Computed values

Si₄O₅N₂ glass, reaction Si-O + HBr → Si-Br + H-O of one molecule with one Si-O bond, after reaction at a typical Si–O bond with length 1.64 Å and Si–O–Si angle 117°, attacked Si initially having 3 O and 1 N neighbors, leaving O having 2 Si | r2SCAN+rVV10 (remark: a learned potential made the glass) | Bader atomic charge Q of the attacked silicon centre: 3.10 e | leaving O Bader charge: -1.50 e | Bader charge q of the Br from the incoming molecule: -0.67 e | atoms-in-molecules (AIM) net charge of the transferred hydrogen: 0.66 e